Simulation summary

At the rev-vdW-DF2 level, the band of the skeletal bend at CH bonded to two C and Ru (2 modes per cell) at the reacting site after the step O-H* + RuCpEt(CO)2 → O-Ru(C5H5)(CO)2* + C2H6 on α-cristobalite SiO2(101) with 4.9 single silanols per nm² (1.6 nm² cell) (remark: not checked against measurements; the product may have lower forms) shows an out-of-plane IR intensity per cell of 7.7 km/mol.